Computed values

When a surface N atom (bonded to 5 Ta, and to Hf of the adsorbate; 0.5 Å below the adsorbate-free surface's top heavy atom) beside intact adsorbed HfI4 on adsorbate-free cubic-phase TaN(100) with structural distortion (at a coverage of 0.65/nm²) is calculated with PBEsol ΔSCF on r2SCAN+rVV10 geometries (remark: its lab check passed, but had no case like this; the thin slab distorts; the surface is metastable, as it has a lower form; the slab is probably too thin, so it may be 0.4 eV off), the N 1s BE (vs. EF, one-point calibration to experiment) is 398.45 eV and the binding energy offset of the nitrogen 1s photoemission peak from the substrate's own peak is -0.19 eV. When a surface N atom (bonded to 2 H and Al, and to Hf of the adsorbate; donating 2 H bonds to N; 0.1 Å above the adsorbate-free surface's top heavy atom) beside intact adsorbed Hf(NMe2)4 on AlN(10-10), with one NH2 on each top Al and one H on each top N (coverage 1.08 per nm²) is calculated with HSE06 ΔSCF on r2SCAN+rVV10 geometries (remark: its lab check passed, but had no case like this), the N 1s core-level binding energy (CLBE, from the surface's pre-adsorption vacuum level, aligned to one measured peak) is 401.98 eV and the binding energy offset of the nitrogen 1s photoemission peak from the substrate's own peak is 1.04 eV. When an N atom (bonded to 2 C and Sn; N-C 1.44 to 1.45 Å, N-Sn 2.03 Å; one of 2 alike) of intact adsorbed Sn(NMe2)4 on bare TiN(100) (coverage 0.86 per nm²) is calculated with PBEsol ΔSCF on r2SCAN+rVV10 geometries (remark: its lab check passed, but had no case like this; at best metastable, as a reacted form is lower; the hole is probably overscreened in this small cell), the N 1s BE (vs. EF, one-point calibration to experiment) is 399.20 eV and the binding energy offset of the nitrogen 1s photoemission peak from the substrate's own peak is 1.76 eV. When an N atom (in C9H24N3Zr; bonded to 2 C and Zr; one of 3 alike) of the adsorbed product of the step N-H* + Zr(NEtMe)4 → N-Zr(NEtMe)3* + HNEtMe on β-Si3N4(0001) surface with 6.0 NH2 and 6.0 NH groups per nm² (at a coverage of 0.67/nm²) is calculated with r2SCAN ΔSCF on r2SCAN+rVV10 geometries (remark: its lab check passed, but had no case like this; the product may have lower forms), the N 1s core-level binding energy (CLBE, from the surface's pre-adsorption vacuum level, aligned to one measured peak) is 401.19 eV, the binding energy offset of the nitrogen 1s photoemission peak from the substrate's own peak is 0.77 eV, the N 1s BE shift from the substrate line (initial-state part only) is 0.61 eV and the core-hole screening contribution to the N 1s BE shift relative to the substrate signal is 0.16 eV.